Q: What does DFT-PBEsol give for MgMnCu2N (P4/mmm) (remark: not the ground state)?
A: The E_form is 0.03 eV/atom.

Q: What does DFT (LDA) give for rhombohedral ZrSe2 (R-3m, rhombohedral) (remark: doubtful: it includes the strain energy of another functional's geometry)?
A: The E_form is -1.32 eV/atom.